First-principles data

(001)-oriented CaYCuSe3 surface in Cmcm, terminated by half a layer of CaCuSe, with Se beneath, from the bulk band edges; HSE06; electron affinity: 3.78 eV